Simulation summary

Crystal & Space group & Case & Theory & Result \\
\hline
α-cesium chloride & #221 & neutral O interstitial (O_i), 32-atom host supercell, Cs-rich regime & PBEsol & defect formation enthalpy ΔHf 1.00 eV \\
HfZr3O8 & Amm2 & Ta substituting for Zr (site 1 of 2), 1 in 6 & MACE-MPA-0 (machine-learned potential) & substitution energy 1.56 eV \\